Simulation summary

formula	case	functional	remark	isotropic ²⁹Si hyperfine coupling a [MHz]	axial ²⁹Si hyperfine coupling b (A∥ = a + 2b) [MHz]
zircon-type hafnium silicate	Ti-P pair (Ti_Hf–P_Si), charge -1, spin 1, about Cs symmetry, nucleus: Si with 4 O at 1.60 to 1.63 Å, 3.51 Å from the atom with the most spin	DD-PBE0 on HSE06 geometries	the isotropic part lacks core polarization	-4.30	-0.38